With r2SCAN+rVV10, we obtain for SrSb3Te6 (P21/m, No. 11) a principal EFG component Vzz at the Sr site of -2.31 ×10²¹ V/m², an electric field gradient asymmetry η at the strontium nucleus of 0.25, an absolute value of the nuclear quadrupole coupling constant of strontium of 17.0 MHz and a highest NQR transition frequency for Sr of 2.82 MHz.
With r2SCAN+rVV10, we obtain for C18H18N2O8 (P-1) a principal EFG component Vzz at the N site of -7.33 ×10²¹ V/m², an electric field gradient asymmetry η at the nitrogen nucleus of 0.21, an absolute value of the nuclear quadrupole coupling constant of nitrogen of 3.62 MHz and a highest NQR transition frequency for N of 2.91 MHz.